| crystal | symmetry | method | remark | result |
|---|---|---|---|---|
| orthorhombic HfRh2 | No. 65 | r²SCAN | - | nearest neighbours (Hf–Rh) 2.67 Å |
| monoclinic C2H4Li2N2O6S | No. 14 | r²SCAN+rVV10 | - | energy above hull 139 meV/atom; cohesive energy 4.52 eV/atom; density 2.07 g/cm³ |
| monoclinic AgCa2Sn3 | No. 8 | r²SCAN | - | formation energy -0.48 eV per atom |
| tetragonal InOY3 | No. 129 | r²SCAN | metallic, and in good metals electrons carry most of the heat | bulk over shear modulus 2.44; longitudinal sound speed 4.53 km/s; transverse sound speed 2.33 km/s; mean sound speed 2.61 km/s; Debye temperature 272 K; minimum lattice thermal conductivity 0.62 W/(m K) |
| trigonal Au4In3SbSn2 | No. 156 | r²SCAN | - | states at Fermi level with spin-orbit coupling 0.35 per eV per atom |
| cubic Cu6O8Zn | No. 225 | HSE06 | - | theoretical band gap 0.00 eV |
| Ba3Ir3In | Cmcm | r²SCAN | - | mean Bader charge (Ba) 1.16 e; mean Bader charge (Ir) -1.20 e; mean Bader charge (In) 0.13 e |
| tetragonal OSeZr | No. 129 | r²SCAN | - | volume 15.0 Å³ per atom |